Computed values

Compound & Symmetry & Theory & Result \\
\hline
Ni7P4 & P-6m2 & DFT (r2SCAN) & bulk modulus 189 GPa \\
Cu2CdSnTe2S2 & Fmm2 & hybrid DFT (HSE06) & calculated least direct gap 0.54 eV; calculated band gap with spin-orbit coupling 0.47 eV \\
Sc9O5Te5 & P4/n & r²SCAN+rVV10 & density 5.26 g/cm³; energy above competing phases 88 meV/atom; cohesive energy 5.75 eV/atom; states at Fermi level 0.52 per eV per atom \\
TaFeBa4O8 & Cmmm & DFT (r2SCAN) & shear modulus 52 GPa; Young's modulus 134 GPa \\